Task: estimate the r²SCAN+rVV10 result for a surface N atom (bonded to H and Si, and to Hf of the adsorbate; accepting an H bond from N; 0.1 Å above the adsorbate-free surface's top heavy atom) beside the adsorbed product of the step N-Hf(NEtMe)3* + N2H4 → N-Hf(NEtMe)2(NHNH2)* + HNEtMe (earlier: Hf(NEtMe)4 binds at N-H and loses NEtMe as HNEtMe) on NH2- and NH-covered beta-phase Si3N4(0001) (6.0 and 6.0 per nm², respectively) (surface concentration Γ = 0.67 nm⁻²) (remark: the product may have lower forms).
Answer: d_N-H 1.01 Å, d_N-Si 1.70 Å, N(surface)-Hf(adsorbate) bond distance 2.11 Å and length of the hydrogen bond accepted from nitrogen, measured between H and the acceptor 2.26 Å

Q: What does r²SCAN+rVV10 give for an N atom (in a molecule with no bond to the surface; bonded to H and 2 C; donating an H bond to O) of intact adsorbed imidazole on amorphous SiO2 with 4.1 Si-CH3 per nm² (coverage 0.69 per nm²) (remark: one small patch, and a learned potential made the glass)?
A: The d_N-H is 1.01 Å, the length of the shortest nitrogen–carbon bond is 1.36 Å, the length of the longest nitrogen–carbon bond is 1.37 Å, the donated H-bond length (H···O) is 2.10 Å and the height h above the top non-H atom of the adsorbate-free slab is -2.1 Å.